DFT results

We ran DFT-PBEsol on MnFe₅CoGe [Cm, No. 8] and found that its volume is 11 A^3/atom.
We ran DFT-PBEsol on Mg3Hg2Se5 [I-4m2] (-0.75% biaxial strain in the (001) plane) and found that its hole effective mass (harmonic mean over directions) is 0.263 m_0, its energy difference ΔE with respect to the unstrained lattice is 0.386 meV per atom and its mean in-plane stress σ∥ (positive = tensile) is -0.297 GPa.